According to r2SCAN, LaSc2Si6 [P6/mmm] has an E_f of -0.44 eV atom⁻¹.
At the PET-MAD-S 1.6 (machine-learned potential) level, SnAg2F6 [P-31m] shows an E_f of -2.07 eV atom⁻¹.
At the PBEsol level, TaLaBa2O6 [R-3] shows an E_f of -3.17 eV atom⁻¹.
According to GAM, ordered In0.2Ga0.8Sb [Imm2] has an E_f of -0.15 eV atom⁻¹.
According to vdW-DF-C09, FeC2N2S2 [P-1] (remark: doubtful: it includes the strain energy of another functional's geometry) has an E_f of 0.13 eV atom⁻¹.
According to MACE-MPA-0 (machine-learned potential), SnTaBa2O6 [Fm-3m] has an E_f of -2.69 eV atom⁻¹.
According to r2SCAN, Zr2InB2 [Cmmm] has an E_f of -0.74 eV atom⁻¹.
At the r2SCAN+D3(BJ) level, Be4TeO3 [P-43m] (remark: doubtful: it includes the strain energy of another functional's geometry) shows an E_f of -1.54 eV atom⁻¹.
According to HSE06, TiKFrCl6 [F-43m] has an E_f of -1.95 eV atom⁻¹.
At the TM level, Sn2BaTe3 [P-3m1] shows an E_f of -0.77 eV atom⁻¹.
At the r2SCAN level, Al3Co4Mo [P4/mmm] shows an E_f of -0.39 eV atom⁻¹.
At the LDA level, ThOHF [R-3m] shows an E_f of -3.02 eV atom⁻¹.
According to PBEsol, Ru3WGe4 [R3] has an E_f of -0.19 eV atom⁻¹.
At the PBEsol level, ordered Sn0.4Ge0.6 [C2/m] shows an E_f of 0.04 eV atom⁻¹.
At the r2SCAN level, Ag4In [I4/m] shows an E_f of -0.04 eV atom⁻¹.
At the HSE06 level, GaW2C [R3m] shows an E_f of 0.10 eV atom⁻¹.
At the r2SCAN+rVV10 level, GaAgZr2 [Fm-3m] shows an E_f of -0.33 eV atom⁻¹.
At the PBEsol level, SnGe2SiO8 [Immm] shows an E_f of -1.97 eV atom⁻¹.
At the r2SCAN level, Pd3ZrB [Pm-3m] shows an E_f of -0.33 eV atom⁻¹.
According to r2SCAN, Ca2Ba3As4 [C2/m] has an E_f of -1.32 eV atom⁻¹.
At the HSE06 level, AgInSn2 [P4/mmm] shows an E_f of 0.08 eV atom⁻¹.
According to HSE06, Cd2Mg2STe3 [Cm] has an E_f of -0.86 eV atom⁻¹.
At the SevenNet-0 (machine-learned potential) level, ErSeF [P4/nmm] shows an E_f of -2.82 eV atom⁻¹.
According to r2SCAN, ScIn2S4 [Imma] has an E_f of -1.20 eV atom⁻¹.
At the LDA level, Sn2Ca2AsP [P4mm] (remark: doubtful: it includes the strain energy of another functional's geometry) shows an E_f of -0.77 eV atom⁻¹.
According to PET-MAD-S 1.6 (machine-learned potential), Ga2Cu2ZrLu [P-6m2] has an E_f of -0.54 eV atom⁻¹.
At the PET-MAD-S 1.6 (machine-learned potential) level, WNb4Ta [C2/m] shows an E_f of -0.01 eV atom⁻¹.
According to HSE06+D3(BJ), NbHf2Te6 [P-31m] has an E_f of -0.79 eV atom⁻¹.
At the r2SCAN+rVV10 level, NbCaP [P4/nmm] shows an E_f of -0.92 eV atom⁻¹.
According to r2SCAN, GaAl3SiO8 [Cm] has an E_f of -2.94 eV atom⁻¹.
According to HSE06, L21 SnRh2Mn has an E_f of -0.81 eV atom⁻¹.
At the r2SCAN level, Pb3GeSn2 [P3m1] shows an E_f of 0.16 eV atom⁻¹.